Computed values

Formula & Space group & System & Theory & Result \\
\hline
Ba$_{3}$Fe$_{3}$Si$_{2}$TaO$_{14}$ & P321 & 120° spin structure & GGA-PBEsol & mean NN distance 1.870 Å \\
BiTe & Fm$\bar{3}$m & - & HSE & average DOS within approximately ±0.2 eV of the Fermi level 0.743 states/eV per atom; mean magnitude of the group velocity on the Fermi surface 12.97 10⁵ m/s \\